[HISS] S vacancy near the interface of amorphous HfO2 on monolayer WS2, 1.5 Å into the monolayer WS2 from interface 1 (remark: one site in one model; the same calculation in HSE06 missed its lab check): (0/-1) charge transition level above the VBM of monolayer WS2 = 1.48 eV